First-principles data

According to optB88-vdW, neutral H in an interstitial position (H_i) in Pt3Te8 in R-3 (33-atom supercell, Te-rich conditions) (remark: doubtful: it includes the strain energy of another functional's geometry) has a formation energy of 0.7 eV.
At the r²SCAN-L level, a neutral Pd interstitial (Pd_i) in Ga4Pd3IrLa2 in P-4m2 (30-atom supercell, referenced to the pure elements) (remark: doubtful: it includes the strain energy of another functional's geometry) shows a formation energy of 0.8 eV.
At the MACE-MPA-0 (machine-learned potential) level, a neutral Al-site vacancy (V_Al) (site 1 of 3) in Al5InAs6 in R3 (24-atom supercell, referenced to the pure elements) shows a formation energy of 3.5 eV.
According to DFT-PBEsol, a neutral Sb-on-As antisite (site 4 of 4) in Ga6PAs4Sb in Pm (24-atom cell, from the pure elements) has a formation energy of 0.7 eV.
According to PET-OMAD-S (machine-learned potential), a neutral Zn-site vacancy (V_Zn) in ZnCu3Ca2 in Fmmm (36-atom supercell, referenced to the pure elements) has a formation energy of 0.9 eV.
At the DFT-HSE06 level, a neutral Pb-site vacancy (V_Pb) in Cd2PbTe3 in Pmn2_1 (24-atom supercell, referenced to the pure elements) (remark: doubtful: it includes the strain energy of another functional's geometry) shows a formation energy of 2.2 eV.
At the DFT-r2SCAN level, a neutral O-site vacancy (V_O) (site 1 of 3) in RhPO5 in C2/c (28-atom supercell, referenced to the pure elements) shows a formation energy of 0.7 eV.
According to r²SCAN+rVV10, a neutral Ca-on-Mn antisite in BaCaMn2O5 in P4/mmm (36-atom cell, from the pure elements) (remark: not the ground state; doubtful: it includes the strain energy of another functional's geometry) has a formation energy of -1.1 eV.
At the MACE-MPA-0 (machine-learned potential) level, a neutral Zn vacancy (next to 1 Al and 1 Zn) in Sr3Zn3Al in P-1 (28-atom cell, from the pure elements) shows a formation energy of 0.7 eV.
At the DFT-r2SCAN level, a neutral Sr vacancy (8-fold site) in Sr2AlGeAs in P-1 (30-atom cell, from the pure elements) shows a formation energy of 3.7 eV.
At the r²SCAN+rVV10 level, a neutral Ga antisite on the Co site (Ga_Co) in GaCoZr4 in P4/mcc (24-atom supercell, referenced to the pure elements) shows a formation energy of -0.9 eV.
At the optB86b-vdW level, a neutral Ir-site vacancy (V_Ir) (next to 8 Ir and 4 Pt) in PtIr6Fe in P4/mmm (32-atom supercell, referenced to the pure elements) (remark: doubtful: it includes the strain energy of another functional's geometry) shows a formation energy of 1.2 eV.
According to DFT-PBEsol, a neutral Zr-site vacancy (V_Zr) (13-fold site) in Zr3Hf5N2 in C2/c (40-atom supercell, referenced to the pure elements) has a formation energy of 2.9 eV.
According to MS-B86bl, a neutral Cd-site vacancy (V_Cd) (site 1 of 6) in Cd2SeTe in Pmm2 (24-atom supercell, referenced to the pure elements) (remark: doubtful: it includes the strain energy of another functional's geometry) has a formation energy of 3.3 eV.
At the DFT-r2SCAN level, a neutral Au-site vacancy (V_Au) (5-fold site) in Ga4AgAu3Sr2 in P-4m2 (30-atom supercell, referenced to the pure elements) shows a formation energy of 1.7 eV.
At the PET-OMAD-S (machine-learned potential) level, a neutral Sc antisite on the Mg site (Sc_Mg) in AlRu4Sc2Mg in P4/mmm (32-atom supercell, referenced to the pure elements) shows a formation energy of -1.6 eV.
According to r²SCAN+rVV10, a neutral In vacancy (next to 6 Ag and 6 In) in Au3Ag7In2 in P3m1 (48-atom cell, from the pure elements) (remark: doubtful) has a formation energy of -0.1 eV.
According to rev-vdW-DF2, a neutral Se antisite on the S site (Se_S) in W3NbS2Se6 in Imm2 (24-atom supercell, referenced to the pure elements) (remark: doubtful: it includes the strain energy of another functional's geometry) has a formation energy of 0.7 eV.
At the DFT-PBEsol level, a neutral Li interstitial in K2PdO2 in Cmc21 (30-atom cell, from the pure elements) (remark: doubtful) shows a formation energy of 1.2 eV.
According to DFT-PBEsol, neutral O in an interstitial position (O_i) in Pt6CrNb in P4/mmm (32-atom supercell, referenced to the pure elements) has a formation energy of 1.5 eV.
At the SOGGA level, neutral B in an interstitial position (B_i) in CuPt5Mg4 in P4/mmm (40-atom supercell, referenced to the pure elements) (remark: doubtful: it includes the strain energy of another functional's geometry) shows a formation energy of 0.8 eV.
At the PET-MAD-S 1.6 (machine-learned potential) level, a neutral Ag vacancy (15-fold site) in Ag4Zn3 in Cmmm (28-atom cell, Zn-rich) shows a formation energy of 0.9 eV.
At the DFT-PBEsol level, a neutral In-site vacancy (V_In) (10-fold site) in BiSn4In10 in I4/m (30-atom supercell, referenced to the pure elements) (remark: doubtful) shows a formation energy of 0.1 eV.
According to DFT-HSE06, a neutral W-site vacancy (V_W) in AlCr4W in F-43m (24-atom supercell, referenced to the pure elements) (remark: doubtful: it includes the strain energy of another functional's geometry) has a formation energy of 5.3 eV.
According to DFT-HSE06, a neutral Y-site vacancy (V_Y) in YPo in Fm-3m (32-atom supercell, Y-rich conditions) (remark: doubtful: it includes the strain energy of another functional's geometry) has a formation energy of -0.6 eV.
At the DFT (LDA) level, a neutral In-site vacancy (V_In) in InCa4Sb in P4/mmm (24-atom supercell, referenced to the pure elements) shows a formation energy of 2.5 eV.
According to DFT-PBEsol, a neutral Se-on-In antisite (site 1 of 3) in a sheet of In7GaSe8 (32-atom cell, from the pure elements) has a formation energy of 2.2 eV.
According to DFT-r2SCAN, a neutral O vacancy (site 3 of 3) in LaCuO3 in P21/c (40-atom cell, from the pure elements) has a formation energy of 1.6 eV.
According to DFT-r2SCAN, a neutral Pd antisite on the Hf site (Pd_Hf) in Pd6TaHf in P6_3/mmc (32-atom supercell, referenced to the pure elements) has a formation energy of 2.5 eV.
According to SOGGA, a neutral P-site vacancy (V_P) (4-fold site) in Cu4Ba3P4 in P-3m1 (33-atom supercell, referenced to the pure elements) (remark: doubtful: it includes the strain energy of another functional's geometry) has a formation energy of 0.5 eV.
At the DFT-r2SCAN level, a neutral Bi-on-Na antisite (site 1 of 2) in Na2BiInSe4 in P2/m (32-atom cell, from the pure elements) shows a formation energy of 2.9 eV.
According to DFT-r2SCAN, neutral H in an interstitial position (H_i) in MoSi in P4/nmm (32-atom supercell, Mo-rich conditions) has a formation energy of 0.5 eV.